With DFT-r2SCAN, we obtain for Ba4 Hf3 S12 Zr1 (P-1) (ε_[001] = -3%, uniaxial) a lattice parameter a of 7.105 Å, a lattice parameter b of 7.083 Å, a unit-cell edge length c of 9.666 Å, a theoretical density of 5.328 g/cm3, an average distance from each atom to its closest neighbor of 2.624 Å and a minimum distance from Ba to its nearest neighbors of 3.117 Å.

With PW91, we obtain for ZrNbF6 (Fm-3m) (-0.5% biaxial strain in the (111) plane) a V/N of 18.2 Å³/atom.

Calculations on Al1 Mg1 (R-3m) with DFT-r2SCAN yield a wavenumber of the lowest-lying optical phonon at the Brillouin zone centre (negative if imaginary) of 161.0 cm-1.

Calculations on S4 Sn1 W1 (P-6m2) with r2SCAN+rVV10 yield a V/N of 20.1 Å³/atom.

Calculations on As2 Cl12 Cs4 Mn1 (R-3m) with DFT-PBE yield an electron effective mass m* of 0.54 m0.

Calculations on Hf3ZrO8 (Amm2) (on the lattice of Hf3TiO8) with DFT-PBE yield an average distance from each atom to its closest neighbor of 2.054 Å and an average Zr-site bond length (4 nearest neighbors) of 2.065 Å.

With PBE0@PBE, we obtain for O3 Si1 Zn1 (Ibam) ((100) biaxial strain, ε∥ = +2%, ε⊥ = 0) a computed band gap of 6.01 eV.

Calculations on Au4N3Cl3 (C2) with optB88-vdW (remark: doubtful: the gap is so narrow that the bands may be crossed or inverted) yield a computed minimum direct band gap of 0.364 eV.